Calculated properties

## Sn in P6<sub>3</sub>/mmc
DFT (r2SCAN) results
volume-normalised absorption cross-section of a small spherical particle in water over 400–700 nm: 3.5 μm²/μm³
volume-normalised absorption cross-section of a small spherical particle in water over 700–1350 nm: 1.0 μm²/μm³

## In2 Si2 Zr5 in Cmce
DFT (r2SCAN) results
volume-normalised absorption cross-section of a small spherical particle in water over 400–700 nm: 14 μm²/μm³
volume-normalised absorption cross-section of a small spherical particle in water over 700–1350 nm: 5.2 μm²/μm³

## Ti4Pd5Zn in P4/mmm
DFT (r2SCAN) results
volume-normalised absorption cross-section of a small spherical particle in water over 400–700 nm: 18 μm²/μm³
volume-normalised absorption cross-section of a small spherical particle in water over 700–1350 nm: 4.9 μm²/μm³

## Ag2 Ba1 Si1 Te4 in I222
r²SCAN+rVV10 results
volume-normalised absorption cross-section of a small spherical particle in water over 400–700 nm: 4.7 μm²/μm³
volume-normalised absorption cross-section of a small spherical particle in water over 700–1350 nm: 0.35 μm²/μm³

## Al1 Cu1 Y2 in Amm2
DFT (r2SCAN) results
volume-normalised absorption cross-section of a small spherical particle in water over 400–700 nm: 28 μm²/μm³
volume-normalised absorption cross-section of a small spherical particle in water over 700–1350 nm: 6.0 μm²/μm³

## Ga2 La1 Y1 in P4/mmm
DFT (r2SCAN) results
volume-normalised absorption cross-section of a small spherical particle in water over 400–700 nm: 14 μm²/μm³
volume-normalised absorption cross-section of a small spherical particle in water over 700–1350 nm: 3.4 μm²/μm³

## As1 Hf4 N2 Sn1 in P-6m2
DFT (r2SCAN) results
volume-normalised absorption cross-section of a small spherical particle in water over 400–700 nm: 15 μm²/μm³
volume-normalised absorption cross-section of a small spherical particle in water over 700–1350 nm: 5.4 μm²/μm³

## Ba5 Sn4 in C2/m
DFT (r2SCAN) results
volume-normalised absorption cross-section of a small spherical particle in water over 400–700 nm: 16 μm²/μm³
volume-normalised absorption cross-section of a small spherical particle in water over 700–1350 nm: 4.0 μm²/μm³

## Sr2PtAu3Ge4 in P-4m2
DFT (r2SCAN) results
volume-normalised absorption cross-section of a small spherical particle in water over 400–700 nm: 26 μm²/μm³
volume-normalised absorption cross-section of a small spherical particle in water over 700–1350 nm: 5.7 μm²/μm³

## Ir1 Ni4 Ta1 in F-43m
DFT (r2SCAN) results
volume-normalised absorption cross-section of a small spherical particle in water over 400–700 nm: 11 μm²/μm³
volume-normalised absorption cross-section of a small spherical particle in water over 700–1350 nm: 3.8 μm²/μm³

## Nb4Ir5In in P4/mmm
DFT (r2SCAN) results
volume-normalised absorption cross-section of a small spherical particle in water over 400–700 nm: 9.3 μm²/μm³
volume-normalised absorption cross-section of a small spherical particle in water over 700–1350 nm: 6.0 μm²/μm³

## Ca3Ir2Zn in R-3c
DFT (r2SCAN) results
volume-normalised absorption cross-section of a small spherical particle in water over 400–700 nm: 18 μm²/μm³
volume-normalised absorption cross-section of a small spherical particle in water over 700–1350 nm: 5.7 μm²/μm³

## Al1 Ir1 Nb1 Ni1 in I-4m2
DFT (r2SCAN) results
volume-normalised absorption cross-section of a small spherical particle in water over 400–700 nm: 9.8 μm²/μm³
volume-normalised absorption cross-section of a small spherical particle in water over 700–1350 nm: 2.4 μm²/μm³

## Sc3As2 in Pnma
DFT (r2SCAN) results
volume-normalised absorption cross-section of a small spherical particle in water over 400–700 nm: 12 μm²/μm³
volume-normalised absorption cross-section of a small spherical particle in water over 700–1350 nm: 10 μm²/μm³

## Sc3Ni in Immm
DFT (r2SCAN) results
volume-normalised absorption cross-section of a small spherical particle in water over 400–700 nm: 19 μm²/μm³
volume-normalised absorption cross-section of a small spherical particle in water over 700–1350 nm: 7.9 μm²/μm³

## Co1 Ir1 Pd1 in Pmmn
DFT (r2SCAN) results
volume-normalised absorption cross-section of a small spherical particle in water over 400–700 nm: 9.7 μm²/μm³
volume-normalised absorption cross-section of a small spherical particle in water over 700–1350 nm: 2.4 μm²/μm³